{"compound": "F", "space_group": "Fmmm", "method": "HSE06+D3", "remark": "doubtful", "hole effective mass mh* harmonically averaged over directions [m₀]": 4.327}
{"compound": "Ruddlesden-Popper strontium orthotitanate", "system": "+1.5% shear strain between [110] and [001]", "method": "SOGGA11", "remark": "doubtful", "hole effective mass mh* harmonically averaged over directions [m₀]": 1.815}
{"compound": "rock-salt SrO", "space_group": "Fm-3m", "method": "PBEsol", "hole effective mass mh* harmonically averaged over directions [m₀]": 0.820}
{"compound": "C12H12N2Te2", "space_group": "P-1", "system": "at 1.5 GPa", "method": "r²SCAN+D3(BJ)-ATM", "hole effective mass mh* harmonically averaged over directions [m₀]": 1.032}
{"compound": "CdSnBr6", "space_group": "R-3", "method": "vdW-DF-cx", "hole effective mass mh* harmonically averaged over directions [m₀]": 0.559}
{"compound": "C2HCl5", "space_group": "Pnma", "system": "at 1.5 GPa", "method": "optB88-vdW", "hole effective mass mh* harmonically averaged over directions [m₀]": 2.622}
{"compound": "S", "space_group": "P21/c", "system": "at 8 GPa", "method": "r²SCAN+D3(BJ)", "hole effective mass mh* harmonically averaged over directions [m₀]": 0.950}
{"compound": "HfSi2O6", "space_group": "C222", "method": "r2SCAN", "remark": "doubtful", "hole effective mass mh* harmonically averaged over directions [m₀]": 2.282}
{"compound": "HgGaN3O6", "space_group": "R3", "method": "SG4", "remark": "doubtful", "hole effective mass mh* harmonically averaged over directions [m₀]": 2.151}
{"compound": "wurtzite AlN", "space_group": "P63mc", "method": "WC", "hole effective mass mh* harmonically averaged over directions [m₀]": 0.709}
{"compound": "CClN", "space_group": "I4mm", "system": "at 4.5 GPa", "method": "vdW-DF3-opt1", "hole effective mass mh* harmonically averaged over directions [m₀]": 1.099}
{"compound": "C6Br4O6Ru2", "space_group": "C2/m", "method": "HSE06+D3", "remark": "doubtful", "hole effective mass mh* harmonically averaged over directions [m₀]": 5.052}
{"compound": "C7H3IN4", "space_group": "P21", "system": "at 4.5 GPa", "method": "r²SCAN+D3(BJ)", "hole effective mass mh* harmonically averaged over directions [m₀]": 0.949}
{"compound": "CsNa2Bi", "space_group": "Fm-3m", "method": "PBEsol+D3", "remark": "doubtful: the gap is so narrow that the bands may be inverted", "hole effective mass mh* harmonically averaged over directions [m₀]": 0.071}
{"compound": "Sr2Sc2O5", "space_group": "P4/mmm", "system": "-2% uniaxial strain along [100]", "method": "LDA", "remark": "doubtful", "hole effective mass mh* harmonically averaged over directions [m₀]": 1.163}
{"compound": "Mg6GeO8", "space_group": "Fm-3m", "system": "+1.6% biaxial strain in the (001) plane", "method": "HSE06", "remark": "doubtful", "hole effective mass mh* harmonically averaged over directions [m₀]": 1.262}